Calculations on the reaction O-V(NEtMe)3* → O-VH(NEtMe)2* + MeN=CHMe (β-hydride elimination; following O-H* + V(NEtMe)4 → O-V(NEtMe)3* + HNEtMe; the grafted V is bonded to one O of the surface) on hydroxylated α-cristobalite SiO2(101) with 4.9 single silanols per nm² (1.63 nm² cell) with rev-vdW-DF2//r2SCAN+rVV10 (remark: not checked against measurements) yield a ΔE‡ of 1.70 eV, a ΔE‡_rev (adsorbed products) of 0.40 eV and an energetic span δE, max(Ej − Ei) with state j after state i, desorption included of 2.12 eV. With rev-vdW-DF2//r2SCAN+rVV10, we obtain for the reaction C2H2(g) → C2H2* (addition to dangling bonds; one C atom bonds to each site) at the two atoms of one dimer (bare Ge and bare Ge) on otherwise Cl-terminated Ge(001)-(2×1) (2.56 nm² cell) (remark: r2SCAN+rVV10 missed its lab check on barriers) an activation barrier from the adsorbed state of 0.29 eV, a relative energy of the transition state (zero = separated reactants) of -0.49 eV and an Ea,rev of 1.31 eV. With r2SCAN+rVV10, we obtain for the etch step (*Si)3Si(OH) + HCl(g) → (*Si)2SiCl(OH) + *SiH (HCl breaking the Si-Si back bond) on fully OH-capped Si(111) (1:1 ratio of OH to top-layer Si) (1.15 nm² cell) (remark: this method missed its lab check on barriers; a higher saddle may lie on the way; a lower path may exist; the saddle covers only a later part of the step) an energy barrier from the adsorbed reactants to the transition state of 1.44 eV and a transition state energy ETS referenced to the free reactants of 0.87 eV. With RPBE//r2SCAN+rVV10, we obtain for the etch step (*N)SiF3 + CHF3(g) → *N(CHF2) + SiF4(g) (CHF3 breaking the last Si-N back bond; once the site has reacted with 2 HF) on a-Si3N4 (4.3 F nm⁻², 4.3 NH nm⁻²) (at the Si that starts bonded to F at 1.57, F at 1.58, F at 1.58 and N at 1.67 Å, whose 1.67 Å bond breaks, 1.16 nm² cell) (remark: r2SCAN+rVV10 missed its lab check on barriers; its edge-sharing tetrahedra may be unusually reactive; one patch of a glass that a learned potential made; one site of one small amorphous model; the surface is metastable, as it has a lower form) an energy barrier from the adsorbed reactants to the transition state of 3.02 eV, a transition state energy ETS referenced to the free reactants of 3.13 eV, a ΔE‡_rev (adsorbed products → TS) of 3.66 eV and a maximum energy increase from any state to any later state along the reaction path, counting desorption of 3.13 eV.